Calculated properties

HSE06 on r2SCAN geometries gives Ti-substituted SnO₂ (P42/mnm, Sn-site dopant fraction x = 4.17%, N_Ti = 1.1×10²¹ cm⁻³) (periodic array of neutral dopants, at the undoped r2SCAN lattice, no spin-orbit coupling) (remark: this method missed its lab check) a calculated doping-induced change in the separation of the host-like conduction and valence band edges of 0.101 eV.
TASK on r2SCAN+rVV10 geometries gives 2H-MoSe2 (P63/mmc) with Ta on 12.5% of the Mo sites (2.0×10²¹ cm⁻³) (bulk layered crystal, periodic array of neutral dopants, at the undoped r2SCAN+rVV10 lattice, no spin-orbit coupling) (remark: the same calculation in HSE06 missed its lab check) a calculated doping-induced change in the separation of the host-like conduction and valence band edges of -0.109 eV.